Computed values

compound & system & functional & remark & lower bound on log₁₀(r_TiN(100)/r_SiO₂) at 150 °C & lower bound on log₁₀(r_TiN(100)/r_SiO₂) at 250 °C & lower bound on log₁₀(r_TiN(100)/r_SiO₂) at 350 °C & upper bound of the log10 uptake-rate ratio of TiN(100) to SiO₂ at 150 °C & upper bound of the log10 uptake-rate ratio of TiN(100) to SiO₂ at 250 °C & upper bound of the log10 uptake-rate ratio of TiN(100) to SiO₂ at 350 °C \\
\hline
bare TiN(100) surface versus an amorphous SiO₂ surface with 4.1 OH per nm² & initial uptake of tricarbonyl(1,3-cyclohexadiene)ruthenium after the inhibitor butanal (100 Pa; a layer with a one-molecule gap in each cell wherever it stays), 10 Pa precursor partial pressure & transition-state theory on rev-vdW-DF2//r2SCAN+rVV10 (no better than guessing on published processes) & this method missed its lab check on sticking probabilities; first steps on ideal surfaces, not a film's selectivity; one patch of a glass that a learned potential made; the limits are for a further step that takes 1 s or no time; the slab has a lower form; this approach missed its lab check on selectivity; uptake on SiO2 may be too low; uptake on TiN(100) is rough & -22.6 & -18.3 & -15.4 & -13.2 & -8.9 & -7.7 \\